DFT results

## gaseous Zr(OMe)4(PH3)⁻, doublet, anion of: tetramethoxo(phosphine)zirconium
ωB97X-D3(BJ) results
remark: the ion is at best metastable
ZPE: 5.136 eV

## gaseous BCl2(iPr-amd), name: dichloro(N,N'-diisopropylacetamidinato)borane
ωB97X-D3(BJ) results
ZPE: 6.912 eV

## gaseous TeMe(NiPr2), name: (diisopropylamido)(methyl)tellurium
ωB97X-D3(BJ) results
ZPE: 6.335 eV

## gaseous LaH(NEtMe)2, name: bis(ethylmethylamido)hydridolanthanum
ωB97X-D3(BJ) results
ZPE: 6.089 eV